Simulation summary

hybrid DFT (HSE06) gives a (010) film of Fe2O7P2 (about 12 Å thick, with cobalt in place of the outermost iron) (remark: doubtful: this k-mesh is coarse for a metal) an electron affinity (EA) of 3.22 eV. PBEsol+DMFT gives tetragonal Co2NiPt (space group P4/mmm) a largest screened d-shell local moment in the paramagnetic phase of 1.455 Bohr magnetons and a largest instantaneous d-shell magnetic moment of 1.837 Bohr magnetons. hybrid DFT (HSE06) predicts that the (100) surface of Pt4Si (space group P4/nmm) (7.9 Å film) has a calculated band-gap energy of 0.00 eV. DFT (LDA) gives the (311) surface of L12 TiPd3 (space group Pm-3m) (4.7 Å film) an E_vac − EF of 4.63 eV. DFT (LDA) gives the (110) surface of Mn2IrSi (space group F-43m) (4.1 Å film) (remark: doubtful: it includes the strain energy of another functional's geometry) a surface energy per unit area of 3.00 J m⁻². r²SCAN+SOC gives the (10-11) facet of hexagonal Sc2Se (space group P6_3/mmc) (film thickness 8.9 Å) a near-Fermi-level density of states (DOS, window half-width ≈ 0.2 eV) of 1.044 states/eV per atom. hybrid DFT (HSE06) predicts that the (100) facet of tetragonal Ga5P4Sb (space group I-4) (film thickness 8.8 Å) has an electron affinity (EA) of 3.40 eV. DFT (r2SCAN) predicts that PtNi5Al6 (space group P4/mmm) has a near-Fermi-level density of states (DOS, window half-width ≈ 0.4 eV) of 0.405 states/eV per atom.